First-principles data

The reaction Si-H* + SiHCl3 → Si-Cl* + SiH2Cl2 (ligand's swap with surface hydrogen) on Si(100)-(2×1), with one H on each dimer atom (1.18 nm² cell) was studied in HSE06-D3(BJ)//r2SCAN+rVV10 with a CCSD(T) cluster correction (remark: not checked against measurements), where its reactant adsorption energy (negative if bound) equals -0.43 eV, its ΔE from infinitely separated reactants to infinitely separated products equals -0.02 eV, its energy of the adsorbed products relative to the separated reactants, prior to desorption equals -0.33 eV and its desorption energy of the gaseous byproduct equals 0.31 eV.

Within rev-vdW-DF2//r2SCAN+rVV10, the reaction O-Hf(NEtMe)3* + MeNH2 → O-Hf(NHMe)(NEtMe)2* + HNEtMe (co-reactant's ligand exchange; following O-H* + Hf(NEtMe)4 → O-Hf(NEtMe)3* + HNEtMe; the grafted Hf is bonded to one O and one OH of the surface) on hydroxylated (101) surface of α-cristobalite SiO2, 4.9 OH nm⁻², all single silanols (lateral cell area of 1.63 nm²) (remark: not checked against measurements) is found to have an adsorption energy before reaction (negative if bound) of -0.81 eV and an E_rxn at the most stable site found (separated products vs. separated reactants) of -0.12 eV.